Simulation summary

A Zn dopant on a Ga site neighboring a Cd dopant on a Ga site in wurtzite gallium nitride (charge -1, spin 1/2, about C1 symmetry, nucleus: Ga with 4 N at 1.92 to 1.96 Å, 3.54 Å from the atom with the most spin) was studied in PBEsol on HSE06 geometries, where its ⁶⁹Ga quadrupole coupling constant equals -8.95 MHz and its Voronoi spin population of the atom equals -0.001 electrons.
A Zn dopant on a Ga site neighboring a Ca dopant on a Ga site in β-gallium oxide (charge -1, spin 1/2, on the Ga site with 4 O at a mean 1.84 Å and the Ga site with 6 O at a mean 2.00 Å, about C1 symmetry, nucleus: Ga with 4 O at 1.83 to 1.87 Å, 3.43 Å from the atom with the most spin) was studied in r2SCAN on HSE06 geometries, where its ⁶⁹Ga quadrupole coupling constant equals -16.9 MHz and its Voronoi spin population of the atom equals -0.001 electrons.